Relaxed structures from a DFT study of interstitial C near the interface of SiO2 on 4H-SiC(1-100)

They can include metastable forms and reference structures, such as a clean host or a free molecule. Learned potentials proposed many of the starting structures, and made any amorphous part.

A periodic cell (C161H8O138Si224, charge -1, net moment 1 μB), relaxed in HSE06:
531
Lattice="12.3112 10.0772 0 -12.3112 10.0772 0 -0.1149 0.7693 25.09" pbc="T T T"
Si -4.681 5.168 0.195
Si 4.533 5.276 0.186
C -4.539 7.073 0.211
C 7.771 7.07 0.214
C -7.695 7.193 0.168
C 4.615 7.19 0.167
H -9.267 10.027 0.19
H 3.046 10.024 0.185
Si -4.683 15.243 0.198
Si 4.533 15.357 0.184
Si 1.485 5.293 0.332
C 1.498 7.183 0.254
Si 1.485 15.37 0.328
C 1.498 17.259 0.253
Si -1.557 5.144 0.368
C -1.562 7.036 0.379
Si -1.558 15.219 0.37
C -1.562 17.111 0.381
Si 3.033 2.783 1.133
C -3.154 4.539 1.139
Si -9.246 7.76 1.145
Si -6.137 7.77 1.068
Si 3.066 7.759 1.144
Si 6.174 7.767 1.068
Si 6.105 12.767 1.149
Si 3.035 12.861 1.126
C -3.155 14.616 1.142
C -6.231 14.652 1.063
C 6.081 14.653 1.059
Si -0.009 2.646 1.174
Si -3.119 2.694 1.241
C -0.005 4.533 1.188
C 3.041 4.676 1.196
Si -3.09 7.755 1.214
Si -0.024 7.758 1.197
Si 9.222 7.753 1.215
C -9.26 9.628 1.213
C -0.069 9.636 1.209
C 3.053 9.627 1.208
C 9.2 9.649 1.199
C -6.136 9.653 1.178
C -3.112 9.651 1.198
C 6.177 9.651 1.175
Si -0.009 12.724 1.171
Si -6.208 12.767 1.155
Si -3.121 12.771 1.243
C -0.004 14.61 1.187
C 3.042 14.754 1.193
Si -0.024 17.834 1.198
C -0.068 19.712 1.212
C 1.536 2.084 2.04
Si -7.711 10.278 2.037
Si 4.601 10.277 2.032
C -7.755 12.176 2.013
C 1.54 12.162 2.033
C 4.558 12.177 2.007
C -1.56 2.077 2.084
Si -10.804 10.268 2.057
Si -4.64 10.265 2.107
Si -1.581 10.261 2.11
Si 1.509 10.269 2.051
Si 7.672 10.263 2.104
Si 10.731 10.26 2.111
C -4.673 12.16 2.081
C -1.56 12.155 2.08
C 7.64 12.16 2.076
Si -6.194 5.215 2.882
Si -3.125 5.208 2.925
Si 6.117 5.213 2.886
C -6.155 7.114 2.863
C 3.062 7.134 2.927
C 6.156 7.112 2.863
Si -3.126 15.284 2.928
C 3.061 17.212 2.928
Si -0.022 5.197 2.959
Si 3.053 5.247 2.96
C -3.097 7.104 2.96
C -0.019 7.097 2.952
Si -0.022 15.274 2.96
Si 3.052 15.325 2.957
C -3.096 17.18 2.961
C -0.018 17.175 2.953
Si -1.562 2.699 3.844
Si 1.52 2.702 3.823
C -4.662 4.59 3.806
C -1.578 4.586 3.822
C 1.517 4.592 3.847
C 4.592 4.596 3.813
Si -7.7 7.749 3.793
Si -4.641 7.732 3.822
Si -1.557 7.728 3.846
Si 1.52 7.742 3.831
Si 4.611 7.747 3.791
Si 7.67 7.729 3.822
C -10.804 9.63 3.831
C -7.71 9.637 3.814
C 1.508 9.631 3.825
C 4.603 9.636 3.809
Si -7.736 12.782 3.807
Si -4.655 12.779 3.841
Si -1.562 12.776 3.84
Si 1.523 12.78 3.816
Si 4.577 12.783 3.8
Si 7.657 12.78 3.834
C -4.662 14.667 3.81
C -1.577 14.664 3.823
C 1.519 14.67 3.847
C 4.592 14.674 3.809
Si -1.556 17.804 3.848
Si 1.52 17.82 3.834
C -4.637 9.62 3.857
C -1.568 9.616 3.861
C 7.675 9.618 3.854
C 10.743 9.616 3.863
Si -0.024 0.179 4.731
C -0.022 2.076 4.715
Si -9.257 10.257 4.708
Si -6.182 10.261 4.719
Si -3.101 10.255 4.742
Si -0.022 10.257 4.725
Si 3.055 10.257 4.701
Si 6.13 10.259 4.712
Si 9.209 10.253 4.739
C -9.263 12.153 4.703
C -6.198 12.154 4.697
C -3.103 12.152 4.714
C -0.017 12.154 4.701
C 3.052 12.153 4.697
C 6.117 12.153 4.689
C 9.204 12.151 4.715
Si -4.649 5.223 5.59
Si -1.57 5.219 5.601
Si 1.511 5.22 5.621
Si 4.594 5.221 5.591
C -7.708 7.119 5.576
C -4.64 7.114 5.595
C -1.56 7.109 5.613
C 1.516 7.114 5.608
C 4.603 7.117 5.573
C 7.671 7.11 5.594
Si -4.648 15.295 5.596
Si -1.57 15.296 5.605
Si 1.51 15.299 5.623
Si 4.593 15.301 5.587
C -1.56 17.187 5.616
C 1.516 17.193 5.613
Si -0.028 2.699 6.49
C -3.105 4.588 6.48
C -0.039 4.587 6.498
C 3.055 4.59 6.494
Si -6.174 7.743 6.48
Si -3.099 7.739 6.496
Si -0.026 7.735 6.504
Si 3.063 7.735 6.482
Si 6.136 7.736 6.477
C -9.26 9.625 6.482
C -6.177 9.629 6.486
C -3.092 9.626 6.505
C -0.023 9.622 6.493
C 3.052 9.624 6.475
C 6.134 9.625 6.479
C 9.215 9.623 6.503
Si -9.265 12.776 6.476
Si -6.188 12.774 6.471
Si -3.094 12.775 6.489
Si -0.024 12.778 6.473
Si 3.048 12.777 6.468
Si 6.127 12.776 6.457
Si 9.209 12.776 6.486
C -6.187 14.662 6.471
C -3.102 14.665 6.486
C -0.038 14.669 6.5
C 3.057 14.669 6.494
C 6.124 14.664 6.464
Si -3.101 17.811 6.495
Si -0.026 17.813 6.509
Si 3.063 17.815 6.488
C -0.025 19.701 6.502
C 1.505 12.15 7.348
C 4.592 12.149 7.319
C 7.665 12.149 7.344
C -7.733 12.151 7.336
C -4.641 12.151 7.337
C -1.565 2.077 7.381
C 1.506 2.073 7.366
Si -10.798 10.256 7.381
Si -7.72 10.258 7.364
Si -4.634 10.26 7.377
Si -1.551 10.259 7.394
Si 1.512 10.255 7.372
Si 4.592 10.253 7.351
Si 7.674 10.255 7.368
Si 10.752 10.255 7.394
C -1.541 12.158 7.368
C -6.165 7.113 8.245
C 6.144 7.107 8.241
Si -6.183 15.289 8.244
Si 6.124 15.299 8.233
Si -3.101 5.223 8.26
Si -0.046 5.215 8.282
Si 3.058 5.214 8.282
C -3.096 7.113 8.267
C -0.034 7.106 8.282
C 3.063 7.109 8.262
Si -3.102 15.293 8.272
Si -0.051 15.297 8.289
Si 3.056 15.296 8.282
C -3.1 17.188 8.266
C -0.034 17.19 8.291
C 3.065 17.19 8.271
Si 1.501 2.688 9.142
C -4.653 4.587 9.089
C 1.493 4.577 9.145
Si -7.686 7.734 9.146
Si 1.516 7.731 9.146
Si 4.62 7.721 9.138
Si 7.673 7.736 9.148
C -7.713 9.617 9.124
C -4.624 9.626 9.143
C 1.508 9.618 9.146
C 4.598 9.608 9.112
C 7.681 9.623 9.135
Si -7.726 12.775 9.101
Si -4.628 12.769 9.111
Si 1.493 12.766 9.118
Si 4.596 12.777 9.071
Si 7.662 12.778 9.111
C -4.648 14.664 9.107
C 1.492 14.658 9.145
Si -1.571 2.702 9.161
C -1.584 4.592 9.202
C 4.606 4.588 9.163
Si -4.631 7.746 9.153
Si -1.573 7.738 9.183
C -10.804 9.625 9.159
C -1.543 9.623 9.164
C 10.754 9.622 9.17
Si -1.54 12.78 9.157
C -1.582 14.675 9.218
C 4.61 14.665 9.162
Si -1.583 17.808 9.186
Si 1.518 17.816 9.155
C -6.197 12.147 9.918
C -3.069 12.146 9.95
C 3.059 12.116 9.898
C 6.11 12.142 9.944
Si -9.244 10.235 10.019
Si 3.063 10.218 10
Si -6.171 10.269 10.002
Si -3.082 10.272 10.042
Si 6.129 10.261 9.978
Si 9.214 10.259 10.039
C -9.265 12.131 9.984
C 9.191 12.143 10.005
C -0.033 2.081 10.061
Si -0.018 10.256 10.077
C 0 12.162 10.088
Si -0.027 20.332 10.072
Si -4.662 5.228 10.836
Si 1.493 5.216 10.912
C -7.646 7.106 10.926
C -4.625 7.12 10.928
C 1.522 7.108 10.916
C 4.658 7.104 10.919
C 7.672 7.127 10.926
Si -4.666 15.295 10.87
Si 1.479 15.305 10.913
C 1.519 17.198 10.931
Si -1.59 5.239 11.012
Si 4.657 5.203 10.975
C -1.588 7.124 10.986
Si -1.618 15.304 11.047
Si 4.648 15.293 10.973
C -1.611 17.206 10.992
Si 3.036 12.77 11.594
C 3.04 4.577 11.741
C 6.135 9.681 11.737
Si -6.124 12.721 11.688
Si -3.124 12.704 11.747
Si 6.067 12.744 11.698
Si -9.245 12.776 11.73
C 3.033 14.658 11.731
Si -0.055 2.717 11.845
C -3.192 4.548 11.772
Si -0.019 7.738 11.802
Si 3.105 7.685 11.763
Si -6.129 7.802 11.826
Si 6.163 7.807 11.807
C -9.229 9.58 11.798
C 3.075 9.559 11.782
C -6.172 9.654 11.753
C -3.06 9.655 11.816
C 9.217 9.676 11.829
Si 9.197 12.748 11.774
C -3.214 14.592 11.817
C 6.208 14.616 11.844
Si -0.041 17.818 11.801
Si 3.115 17.775 11.773
C -0.04 4.612 11.912
Si -3.124 7.804 11.865
C -0.007 9.603 11.874
Si -0.015 12.812 11.906
C -6.108 14.625 11.851
C -0.045 14.712 11.923
Si -3.153 17.875 11.865
C -0.029 19.683 11.874
C -4.633 12.11 12.444
C 1.537 2.024 12.631
Si 4.592 10.274 12.632
Si -4.633 10.368 12.621
C 1.618 12.122 12.63
C -7.721 12.169 12.568
C 4.514 12.163 12.575
C 7.598 12.184 12.623
C -1.586 2.066 12.68
Si -10.753 10.191 12.67
Si 1.571 10.218 12.674
Si -7.686 10.285 12.657
Si 7.644 10.314 12.658
C -1.569 12.14 12.666
Si -1.55 10.275 12.767
Si 10.751 10.275 12.782
O -3.614 4.919 13.128
O 3.242 6.922 13.218
O -3.654 14.803 13.201
O 3.278 16.995 13.222
O -0.033 7.057 13.297
O -0.079 17.165 13.303
Si 3.024 5.315 13.431
O -5.916 7.481 13.449
O 6.333 7.55 13.434
Si 2.983 15.405 13.433
O -3.331 7.539 13.493
Si 7.153 14.513 13.507
O -3.383 17.579 13.485
Si 0.107 5.463 13.61
Si -5.252 14.497 13.59
Si 0.079 15.569 13.607
H -1.62 2.473 13.699
H -1.679 12.536 13.683
O 2.12 12.601 13.912
O 7.309 12.899 13.859
C 1.601 2.476 14.024
H 4.637 9.83 14.039
O -4.684 9.716 14.138
H -7.673 9.824 14.06
Si 3.758 12.851 14.104
O 1.597 5.168 14.174
O -10.591 9.687 14.197
O 1.727 9.744 14.216
O 7.62 9.696 14.163
Si -7.548 13.04 14.161
O 1.562 15.319 14.183
O 4.154 4.508 14.251
Si -4.643 8.107 14.304
Si 7.625 8.061 14.323
O -1.486 9.827 14.349
O 3.999 14.476 14.304
O 10.809 9.832 14.36
O -5.963 13.24 14.402
O -0.9 5.065 14.806
O -0.926 15.165 14.803
O -5.477 15.524 14.849
O 0.846 2.357 14.924
O -5.671 5.102 14.851
O -8.212 12.253 15.398
O 4.178 12.174 15.484
O 2.79 7.791 15.742
Si 1.75 9.037 15.661
O 2.775 17.834 15.749
Si 1.75 19.094 15.66
O -4.652 7.841 15.908
O 7.643 7.864 15.932
Si -1.134 9.433 15.878
Si -1.139 19.524 15.897
O 0.23 8.55 15.956
O 0.225 18.641 15.972
Si -6.177 15.351 16.312
Si -1.009 4.698 16.379
O -7.24 6.443 16.428
O 5.1 6.521 16.435
Si -1.007 14.776 16.367
Si 6.092 15.26 16.363
O -1.379 3.134 16.536
O -1.323 13.194 16.469
O -2.357 8.703 16.608
O -2.359 18.775 16.611
O -10.029 10.128 16.723
Si -8.318 7.566 16.812
Si 3.991 7.597 16.823
O 2.252 10.132 16.759
O -0.809 10.721 16.782
O 11.476 10.727 16.81
Si -8.176 12.999 16.838
O -6.917 13.995 16.831
Si 4.163 12.954 16.903
O -7.683 9.07 17.044
O 5.45 13.899 16.952
O 2.88 3.896 17.089
O -2.225 5.505 17.054
O 4.607 9.101 17.093
O 2.918 13.971 17.065
O -2.228 15.546 17.068
O 0.395 4.953 17.175
Si -3.813 8.376 17.221
Si 8.498 8.381 17.236
O 0.409 15.03 17.154
O -4.919 5.288 17.266
O -4.944 15.342 17.325
Si -0.662 2.059 17.502
Si -0.631 12.129 17.467
Si -8.707 10.206 17.666
Si 3.559 10.201 17.725
O 0.915 12.528 17.706
O 0.873 2.456 17.809
O -8.138 11.714 17.842
Si 1.507 14.029 17.828
Si 1.483 3.953 17.863
O 4.13 11.704 17.937
Si -3.537 5.562 17.997
O -4.531 9.661 17.963
O 7.778 9.665 17.974
Si -3.542 15.631 18.009
O 3.266 7.16 18.211
O 3.286 17.237 18.217
O -3.662 7.168 18.33
O -3.651 17.242 18.332
O -1.279 12.225 18.936
O -1.338 2.124 18.963
O -3.435 4.396 19.141
O 3.176 9.639 19.198
O -9.079 9.665 19.152
O -3.418 14.472 19.159
O 1.8 4.377 19.39
O 1.81 14.422 19.365
Si -8.964 8.091 19.54
Si -4.297 10.23 19.497
Si 8.008 10.231 19.508
Si 3.33 8.059 19.555
O -2.73 9.816 19.646
O 9.572 9.81 19.657
O -4.426 11.891 19.778
O 7.88 11.892 19.787
O -7.503 7.831 20.166
O 4.803 7.815 20.162
Si -3.76 13.355 20.312
Si 8.545 13.361 20.309
O -0.615 8.199 20.369
O 2.078 17.787 20.438
O -0.618 18.284 20.371
O 2.077 7.644 20.46
O 6.998 9.345 20.478
O -5.303 9.35 20.474
Si -1.039 12.27 20.534
Si -1.06 2.192 20.552
Si -1.643 9.407 20.764
Si -1.652 19.484 20.774
Si 1.193 4.367 20.882
Si 1.211 14.447 20.863
O 0.174 3.12 21.013
O 0.184 13.207 21.009
O 0.428 15.864 21.035
O -2.429 2.842 21.114
O 0.39 5.771 21.076
Si 0.614 7.376 21.077
Si -6.204 8.108 21.076
Si 6.101 8.095 21.074
O -0.788 10.757 21.064
O 11.503 10.759 21.091
O -2.415 12.9 21.096
Si 0.627 17.473 21.062
O -5.386 6.713 21.25
O 6.925 6.703 21.251
O -4.542 14.281 21.432
O 7.759 14.295 21.42
O 2.431 14.244 21.946
O 2.418 4.156 21.959
O -2.628 8.992 21.968
O 9.674 8.984 21.973
Si -4.524 5.674 22.163
Si -4.524 15.742 22.167
O -3.081 6.444 22.355
O -3.082 16.513 22.361
O -6.814 8.375 22.543
O 5.49 8.361 22.54
O 0.636 7.915 22.586
O 0.645 17.987 22.581
Si -2.934 7.901 23.084
O -9.368 8.983 23.143
O 2.941 8.983 23.143
Si -2.937 17.97 23.088
Si 2.737 4.513 23.504
Si 2.741 14.595 23.496
Si -7.831 8.943 23.635
Si 4.479 8.937 23.633
O -4.999 5.484 23.716
Si 1.413 8.8 23.666
O -11.541 10.306 23.708
O 0.77 10.309 23.708
O -5.002 15.558 23.72
Si 1.415 18.875 23.665
O 4.088 5.421 23.767
O -7.344 10.506 23.766
O 4.973 10.499 23.761
O 4.089 15.505 23.763
O 1.457 5.426 23.924
O -4.303 8.245 23.931
O 8.006 8.239 23.934
O -1.816 10.947 23.918
O 10.498 10.943 23.92
O -4.661 10.978 23.884
O 7.654 10.976 23.884
O 1.457 15.502 23.919
H -1.621 5.501 24.046
H -1.623 15.575 24.049
O -1.661 8.114 24.066
O -1.66 18.186 24.066
Si -0.325 1.036 24.588
O 2.857 3.267 24.577
Si -0.327 11.115 24.586
Si -6.133 11.198 24.579
Si 6.181 11.195 24.575
Si -3.239 11.283 24.626
Si 9.076 11.281 24.626
O 2.862 13.348 24.568
O -0.09 2.652 24.786
O -0.09 12.731 24.782
O -6.345 12.805 24.766
O 5.968 12.802 24.761
O -3.229 12.903 24.833
O 9.088 12.901 24.832
